Computed values

Q: What does PBEsol+SOC give for KSmTe2 in R-3m?
A: The magnetic moment is 1.3 Bohr magnetons per atom.

Task: estimate the HSEsol result for RhNi2Sn in P4/mmm.
Answer: magnetic moment 0.3 Bohr magnetons per atom